Calculated properties

AgFe2I8Tl [C2/m, No. 12] / r²SCAN+U+rVV10 / band centre from the valence band top (filled shells, Fe 3d) -5.72 eV / electrons per atom (filled shells, I 5p) 5.4 / band centre from the valence band top (filled shells, I 5p) -1.85 eV
BiOSbSr4 [I4mm, No. 107] / r²SCAN+rVV10 / electrons per atom (filled shells, Sb 5p) 5.0 / band centre from the valence band top (filled shells, Sb 5p) -1.20 eV / electrons per atom (filled shells, O 2p) 5.4 / band centre from the valence band top (filled shells, O 2p) -3.16 eV
ordered ZnTe0.5Se0.5 [P-4m2, No. 115] / r²SCAN+rVV10 / nearest neighbours (Zn–Se) 2.48 Å / nearest neighbours (Zn–Te) 2.60 Å
La3Rh2Cu2Ge4 [Immm] / r2SCAN / field gradient Vzz (Rh) -3.06 ×10²¹ V/m² / field gradient's asymmetry (Rh) 0.19 / field gradient Vzz (Cu) 5.85 ×10²¹ V/m² / field gradient's asymmetry (Cu) 0.38 / quadrupole coupling size (Cu) 31.1 MHz / highest NQR line (Cu) 15.9 MHz
Ni8RhV2 [C2/m, No. 12] / r2SCAN / net moment 0.25 μB per atom
NiPt3 [I4/mmm, No. 139] / r2SCAN / interband ε2 (0.5 eV) 128 / interband ε2 (0.75 eV) 69 / interband ε2 (1 eV) 51 / interband ε2 (1.25 eV) 45 / interband ε2 (1.5 eV) 38 / interband ε2 (2 eV) 25
Heusler Cu2MnSn / r2SCAN / interband ε2 (0.5 eV) 23 / interband ε2 (0.75 eV) 10 / interband ε2 (1 eV) 7.4 / interband ε2 (1.25 eV) 8.1 / interband ε2 (1.5 eV) 15 / interband ε2 (2 eV) 25
Al2Li2PdPtSc2 [P-4m2, No. 115] / r2SCAN / unscreened plasma energy of free electrons 3.73 eV / least unscreened plasma energy over polarisations 3.62 eV / lowest plasmon 1.22 eV / width of clear window above plasmon 0.00 eV / sunlight absorbed by an opaque piece 53 % / daylight through a 10 nm film 26 %
K3Pu2Te6Y [C2/m, No. 12] / r²SCAN+rVV10 / energy of formation -1.53 eV per atom
K2IrBr4F2 [C2/m] / HSE06 / calculated least direct gap 1.49 eV
Br4I2U [P-1, No. 2] / r²SCAN+rVV10 / electron density of states mass 41 m_e / effective density of conduction states at 300 K 6.6e+21 per cm³ / distance to the next conduction band 0.19 eV / hole mass 2.2 m_e / hole density of states mass 4.1 m_e / effective density of valence states at 300 K 2.1e+20 per cm³
TiNF (titanium nitride fluoride) [Pmmn, No. 59] / r²SCAN+rVV10 / bulk modulus 84 GPa
Tl2Cr2TiSe6 [C2/m] / r²SCAN+rVV10 / effective density of valence states at 300 K 1.8e+19 per cm³ / distance to the next valence band of its spin 0.12 eV / distance to the valence top of the other spin 0.00 eV
NaPdS3U [Cmcm, No. 63] / r2SCAN / hole mass (along a) 1.9 m_e / hole mass (along c) 2.3 m_e / hole mass (along b) 39 m_e
AlCr5Se8 [F-43m, No. 216] / HSE06 / calculated band gap 0.86 eV
Li4PdHfO6 [C2] / r²SCAN shifted to the HSE06 gap / refractive index at 589 nm (perpendicular to the ab plane) 2.18 / refractive index at 589 nm (along a) 2.30 / refractive index at 589 nm (along b) 2.31